First-principles data

At the PBEsol on HSE06 geometries level, the B-O pair (B(C)–O(C)) in 4H-CSi (4H polytype, charge 0, spin 1/2, on the hexagonal site of C and the quasi-cubic site of C, about Cs symmetry, nucleus: Si with 4 C at 1.88 to 1.89 Å, 2.91 Å from the atom with the most spin) shows a spin-up minus spin-down electron count in the atom's Voronoi cell of 0.029 electrons.